r2SCAN gives Cu3In2AlO6 in C2/m (remark: doubtful: it includes the strain energy of another functional's geometry) a ΔHf of -1.6 eV per atom. PBE gives ordered Sc0.5Ga0.5N in #156 a ΔHf of -1.0 eV per atom. PET-MAD-S 1.6 (machine-learned potential) predicts that Ga2Sb3P3As2 in #44 has a ΔHf of 0.0 eV per atom. PBE predicts that ordered NiIn0.5Al0.5 in #123 has a ΔHf of -0.3 eV per atom. PBEsol predicts that CuAsO2 in P4mm (remark: doubtful) has a ΔHf of -0.6 eV per atom. PBEsol gives HfMoC in #156 a ΔHf of -0.5 eV per atom. r2SCAN+D3(BJ) predicts that Hg6S3SeTe2 in #156 (remark: doubtful: it includes the strain energy of another functional's geometry) has a ΔHf of -0.2 eV per atom. LDA predicts that Ga3As2Sb in #119 has a ΔHf of -0.2 eV per atom. PBEsol predicts that PtNiGeSi in #26 has a ΔHf of -0.5 eV per atom. PBEsol predicts that Cd5S2SeTe2 in R3m has a ΔHf of -0.5 eV per atom. PBE predicts that MgCdZn2Te4 in #156 has a ΔHf of -0.5 eV per atom. PET-OMat-S (machine-learned potential) predicts that ordered CdTe0.5S0.5 in #8 has a ΔHf of -0.5 eV per atom.